Task: estimate the rVV10 result for SnPtSe4 in P-3m1, No. 164 (+1.5% equibiaxial strain in (0001)).
Answer: calculated band gap 0.00 eV

Q: What does PBEsol give for TiNbSi4 in I4/mmm, No. 139 (in the unit cell of ScNbSi4)?
A: The calculated band gap is 0.00 eV.

Task: estimate the GW (G₀W₀@PBE) result for zinc-blende AlP in F-43m.
Answer: calculated band gap 2.41 eV
When AlP (F-43m) is measured, the band gap is 2.45 eV (300 K, indirect).

Q: What does GFN1-xTB (tight binding) give for Ge7Si in P3m1 (+0.5% biaxial strain in the (0001) plane) (remark: doubtful: so small a gap may close between the k-points)?
A: The calculated band gap is 0.10 eV.

Q: What does LAK give for AgCuPt in P3m1, No. 156?
A: The calculated band gap is 0.00 eV.

Q: What does r2SCAN give for beta-Fe2PO5 in I41/amd (+1% uniaxial strain along [110])?
A: The calculated band gap is 0.00 eV.

Q: What does HSEsol give for ordered Si0.5Ge0.5 in P-6m2, No. 187 (+0.8% uniaxial strain parallel to [11-20])?
A: The calculated band gap is 0.56 eV.
Experiment gives Si0.5Ge0.5 (alloy, amorphous) an optical gap of 1.45 eV (film, hydrogenated a-Si,Ge:H, about 50 at.% Ge, glow discharge, Tauc plot).

Task: estimate the PBE result for berlinite AlPO4 in P3221 (+4.5% shear strain between [0001] and [11-20]).
Answer: calculated band gap 5.53 eV
Experimentally, unstrained AlPO4 (phase not stated) has an optical gap of 8.1 eV.